Simulation summary

Formula, Space group, Theory, Shear modulus G [GPa], E [GPa], experimental value
NiAs-type CoSb, P63/mmc, r2SCAN, 76, 185, -
TaTe4, P4/mcc, r²SCAN+rVV10, 24, 62, -
Ga2SiO5, No. 58, r2SCAN, 73, 188, -
Ga5ZnZr2, No. 139, r2SCAN, 51, 132, -
LuPbO2, No. 166, r2SCAN, 43, 114, -
TaNaTe2, No. 194, r2SCAN, 32, 80, -
Zn2GaAsS2, Imm2, r2SCAN, 39, 100, -
Be32NiTe32, R3m, r2SCAN, 42, 101, -
ZnBa2O3, No. 15, r2SCAN, 37, 96, -
HfSi, Cmcm, PBEsol, 101, 250, -
1T-CoSe2, -, r²SCAN+rVV10, 26, 69, -
LiGaGeSe4, I-4, r²SCAN+rVV10, 16, 40, -
polar Dion–Jacobson phase Nb2NdCsO7, -, PBEsol, 36, 92, -
D0a AlCu3, -, r²SCAN+rVV10, 55, 148, "AlCu3 (bcc, Im-3m): Young's modulus = 81.4 GPa (polycrystal, 873 K)"
Mn8Co13As8, I-4m2, r2SCAN, 78, 205, -
Mo5Cu4O17, No. 2, r2SCAN, 33, 88, -